DFT results

Within the Boltzmann equation for a metal (r2SCAN, scaled by Ziman's formula, with PBEsol's spin-orbit correction), MgSn$_2$Sb$_2$ [Cmc2$_1$] is found to have a phonon-limited resistivity at 77 K by Ziman's formula in r2SCAN, with any correction for spin-orbit coupling of 46.10 μΩ cm.
Zr$_4$N$_3$ [C2/m] was studied in r2SCAN, for the best-conducting or the mean polarisation (remark: above a zero of ε1 at 0.72 eV that is too damped to count), where its energy of the lowest plasmon for the best-conducting or the mean polarisation equals 15.16 eV.
TiSn(BO3)2 [R-3] was studied in r²SCAN, where its formation energy equals -2.50 eV/atom.
Hf$_3$N [P6$_3$22] was studied in r2SCAN+rVV10, where its bulk modulus equals 167 GPa.
Within r2SCAN with the gap of HSE06, with independent particles, alpha-Mg3Bi2 [P-3m1] is found to have a film's extinction coefficient k at 193 nm of 2.11 and a film's refractive index n at 193 nm of 0.65.
K$_2$Ti(AsO$_4$)$_2$ [P$\bar{3}$] was studied in HSE, where its formation energy equals -1.97 eV/atom.
LaGeH [Pnma] (temperature: 300) was studied in r²SCAN (remark: without scattering by electrons; metallic, and in good metals electrons carry most of the heat; the lattice part leaves out scattering by electrons, so may be too high), where its lattice thermal conductivity in its best direction at 300 K by the Boltzmann equation in r2SCAN equals 11.69 W/(m K), its mean lattice thermal conductivity with one isotope of each element at 300 K by the Boltzmann equation in r2SCAN equals 8.31 W/(m K), its lattice thermal conductivity along a at 300 K by the Boltzmann equation in r2SCAN equals 7.16 W/(m K), its lattice thermal conductivity along b at 300 K by the Boltzmann equation in r2SCAN equals 11.69 W/(m K) and its lattice thermal conductivity along c at 300 K by the Boltzmann equation in r2SCAN equals 4.82 W/(m K).
Within AMSET without the carriers' screening of phonons (r2SCAN's bands fitted to HSE06's, with spin-orbit coupling), CdBe$_4$Te$_5$ [I$\bar{4}$m2] is found to have a share of polar phonons in the pure crystal's scattering of electrons at 900 K of 87 %, a ratio of the best axis's peak power factor with electrons at 900 K by AMSET to the worst axis's at that doping of 2.6, a peak power factor with electrons at 900 K by AMSET along the best axis of 30.6 μW/(cm K²), a conductivity with 10¹⁹ electrons per cm³ at 900 K by AMSET of 28 S/cm and a mobility with 10¹⁹ electrons per cm³ at 900 K by AMSET of 17 cm²/(V s).
Within r²SCAN, Na$_2$ZnIn$_3$ [R$\bar{3}$m] is found to have a width of the hyperbolic range of photon energy of 0.00 eV, a chroma C* of 5, a lightness L* of 92.6, a redness a* of -2, a yellowness b* of 5 and a least plasma energy over polarisations of 4.68 eV.
BaWN3 [P21/c] was studied in HSE, where its calculated least direct gap equals 2.34 eV.
Within phonons alone in r2SCAN, at 300 K, Y$_2$Cu$_2$In [P4/mbm] is found to have a mean free path of electrons at 300 K of 3.49 nm and a phonon-limited resistivity at 300 K in r2SCAN, with any correction for spin-orbit coupling of 43.04 μΩ cm.
Within r²SCAN, YMg$_{12}$ [I4/mmm] is found to have a formation energy of -0.03 eV/atom.
Within HSE, CuGa$_3$P$_2$Se$_2$ [P$\bar{4}$m2] is found to have a complexity factor of the holes in HSE06 of 1.0, a hole mass in HSE06, in the lightest direction of 0.56 mₑ, a hole mass in HSE06, in the heaviest direction of 0.88 mₑ, a least vertical distance from the holes' band to the next, near its edge, in HSE06 of 0.06 eV, an assured complexity factor of the holes in HSE06 of 1.0 and an assured density-of-states mass of the holes in HSE06 of 0.64 mₑ.
Measurements on Y3Sc2Ga3O12 (Ia-3d) find a refractive index of 1.92 (garnet, at 1064 nm). Within an independent-particle absorption spectrum (r2SCAN, shifted to HSE06's gap), Y$_3$Sc$_2$Ga$_3$O$_{12}$ [Ia$\bar{3}$d] is found to have a photon energy at which absorption reaches 1 per μm of 5.53 eV, a long-wave birefringence by independent particles of 0.000, a spread of the onset of absorption between polarisations of 0.00 eV, a long-wave refractive index by independent particles of 1.90, an electronic permittivity by independent particles of 3.63 and an absorption coefficient at 589 nm of 0.00 per μm.
The (102) facet of Sr$_2$InF$_7$ [P2$_1$/c] was studied in r²SCAN, where its surface energy equals 0.50 J/m2.
Within r²SCAN, the (011) facet of CsLaZnTe$_3$ [Cmcm] is found to have a surface energy of 0.29 J/m2.
Bi$_{16}$Se$_3$ [R$\bar{3}$m] was studied in r2SCAN+rVV10, with independent particles, where its film's extinction coefficient k at 248 nm equals 2.02 and its film's refractive index n at 248 nm equals 0.92.
Within r2SCAN+U, tavorite-type LiV(PO$_4$)F is found to have a bulk modulus of 88 GPa.
Within r²SCAN, Ca$_8$PdAu$_4$ [R$\bar{3}$m] is found to have a density of 4.93 g/cm³, an energy above competing phases of 136 meV/atom, a cohesive energy of 3.21 eV/atom and a states at Fermi level of 0.74 per eV per atom.
When CuGaS2 (I-42d) is measured, the linear thermal expansion coefficient is 7.7 10⁻⁶/K. chalcopyrite CuGaS$_2$ was studied in r2SCAN+rVV10, quasi-harmonic to first order, where its mean linear thermal expansion at 300 K by r2SCAN equals 8.6 10⁻⁶/K, its mean linear thermal expansion from 300 to 1000 K by r2SCAN equals 9.5 10⁻⁶/K, its mean Grüneisen parameter at 300 K by r2SCAN equals 1.12, its thermal pressure coefficient at 300 K by r2SCAN equals 2.24 MPa/K, its thermal expansion along a at 300 K by r2SCAN equals 9.7 10⁻⁶/K and its thermal expansion along b at 300 K by r2SCAN equals 9.7 10⁻⁶/K.
CoTaTe$_5$ [Cmcm] was studied in r2SCAN+rVV10, where its spin polarisation of the current, negative for the minority spin equals 0.00 %, its root-mean-square Fermi velocity equals 4.52 10⁵ m/s, its lowest plasma frequency of any direction equals 1.98 eV, its resistivity times mean free path equals 28.3 10⁻¹⁶ Ω m², its resistivity times mean free path, along the best axis equals 15.4 10⁻¹⁶ Ω m² and its resistivity times mean free path, along the worst axis equals 53.8 10⁻¹⁶ Ω m².
Li$_4$NpO$_5$ [I4/m] (temperature: 300) was studied in GGA-PBEsol, where its share of the heat-carrying phonons' scattering that is by four-phonon collisions at 300 K by the Boltzmann equation in PBEsol equals 10.0 % and its free path beyond which half of the heat is carried at 300 K by the Boltzmann equation in PBEsol equals 23.1 nm.
ScSe3 [P21/m] was studied in optB86b-vdW, where its formation energy equals -0.99 eV/atom.
Within r²SCAN, HfNb$_2$O$_7$ [Pa$\bar{3}$] is found to have a density of 4.07 g/cm³, an energy above competing phases of 86 meV/atom and a cohesive energy of 6.99 eV/atom.
Within HSE, SrTi$_2$O$_5$ [Pmmn] (temperature: 300) is found to have a lattice thermal conductivity in its best direction at 300 K by the Boltzmann equation in HSE06 of 9.34 W/(m K), a mean lattice thermal conductivity with one isotope of each element at 300 K by the Boltzmann equation in HSE06 of 6.29 W/(m K), a share of the heat-carrying phonons' scattering that is by four-phonon collisions at 300 K by the Boltzmann equation in HSE06 of 5.0 %, a free path beyond which half of the heat is carried at 300 K by the Boltzmann equation in HSE06 of 18.0 nm, a lattice thermal conductivity along a at 300 K by the Boltzmann equation in HSE06 of 9.34 W/(m K) and a lattice thermal conductivity along b at 300 K by the Boltzmann equation in HSE06 of 5.39 W/(m K).
Within r²SCAN, Mg$_3$TeO$_6$ [R$\bar{3}$] is found to have a lattice thermal conductivity along a at 300 K by the Boltzmann equation in r2SCAN of 8.38 W/(m K), a lattice thermal conductivity along b at 300 K by the Boltzmann equation in r2SCAN of 8.38 W/(m K), a lattice thermal conductivity along c at 300 K by the Boltzmann equation in r2SCAN of 8.37 W/(m K), a free path beyond which half of the heat is carried at 300 K by the Boltzmann equation in r2SCAN of 44.5 nm, a mean lattice thermal conductivity with one isotope of each element at 300 K by the Boltzmann equation in r2SCAN of 8.47 W/(m K) and a share of the heat-carrying phonons' scattering that is by four-phonon collisions at 300 K by the Boltzmann equation in r2SCAN of 5.3 %.
NaLa2TaO6 [P21/c] was studied in r2SCAN, at 300 K with vibrations, where its volume at 300 K with vibrations by r2SCAN equals 14.06 Å³ per atom.
Within r²SCAN, Ca$_3$Cr$_2$Si$_4$O$_{14}$ [C2/c] is found to have a bulk modulus of 113 GPa.
CuCo$_4$InS$_8$ [F$\bar{4}$3m] was studied in r²SCAN, where its bulk modulus equals 114 GPa.
LiBeB [P21/m] was studied in r2SCAN+rVV10, where its magnetic moment equals 0.00 μB/atom.
Within r2SCAN+rVV10, the (101) facet of chalcopyrite CdGeAs$_2$ is found to have a surface energy of 0.81 J/m2.
BiGaO3 [Pcca] was studied in HSE06 with spin-orbit coupling, where its density-of-states mass of the n side's electrons equals 0.40 mₑ and its calculated excess of its least direct gap over that gap equals 0.07 eV.